Calculated properties

Ni$_{3}$Mg (I4/mmm) | PBEsol+DMFT | calculated band gap: 0.00 eV
TaMnNi$_{5}$Rh (Pmmm) | vdW-DF-C09 | density of states within about 0.2 eV of the Fermi level: 0.811 states/eV per atom | spin polarisation near the Fermi level: 3.16 % | largest spin moment on one atom: 3.284 μB
TaNiGe (P4/nmm) | DFT-PBEsol | volume: 14.0 Å³ per atom
UMn$_{2}$ (Cmcm) | DFT-PBEsol (remark: without LO-TO splitting) | top optical phonon: 381 cm⁻¹